Within DFT-r2SCAN, ordered Mg₀.₅Zn₀.₅Si₀.₅Ge₀.₅O₃ (R3) (remark: doubtful: it includes the strain energy of another functional's geometry) is found to have a formation energy referenced to the R3 phases of MgZnGe₂O₆ and MgZnSi₂O₆ of 6.209 meV atom⁻¹.